HSE06 run on Cd3MgSeTe3 (P3m1), -1.2% biaxial strain in the (0001) plane finished: computed minimum direct band gap = 1.419 eV, median of the energy distribution of optical transitions = 5.599 eV, elastic strain energy = 2.459 meV per atom, half-trace of the in-plane stress tensor (compression negative) = -0.896 GPa
PBEsol run on CuMn2O4 (Fd-3m), spins up-up-down-down finished: net spin moment = 0.00 μB/atom
rVV10 run on C6F4Cl2 (P21/c) (remark: without LO-TO splitting) finished: highest optical phonon frequency at Γ = 1584 cm^-1
PBEsol+D3(BJ) run on AlAs7In6 (R3m) (remark: doubtful: it includes the strain energy of another functional's geometry) finished: enthalpy of formation = -0.16 eV/atom